Calculated properties

## Sn6Si3Ge [R3m]
GGA-PBEsol results
energy of mixing from Sn3Ge2 and Sn3Si2 in the R3m structure: 5.429 meV/atom